O interstitial close to the Si(110)/SiO2 interface, 0.3 Å into the Si from interface 1, bonded to 3 Si at charge +2, bonded to 2 Si at charge 0 / DFT-HSE06 (remark: one site in one model; one charge is only metastable; its depth differs with its charge; this method missed its lab check) / E(+2/0) − EV, with EV of Si: -0.66 eV / E_CBM(Si) − ε(+2/0): 1.79 eV / E(+2/0) − EV, with EV of amorphous SiO2: 2.87 eV / trap level (+2/0) below EC of a-SiO2: 4.60 eV / E(+1/0) − EV, with EV of Si: -1.47 eV / E_CBM(Si) − ε(+1/0): 2.59 eV